{"compound": "SnIrBaGe", "space_group": "No. 129", "system": "(100) facet, thickness t = 10.5 Å", "method": "r2SCAN+D3(BJ)", "WF [eV]": 2.8}